r²SCAN run on a Ge dangling bond (backed by three O) with B in place of the Ge near the interface of GeO2 on Ge(001), 3.6 Å into the amorphous GeO2 from interface 2 (remark: one site in one model; shallow levels aren't counted) finished: stable charge q for E_V ≤ E_F ≤ E_C of Ge = 0.00 e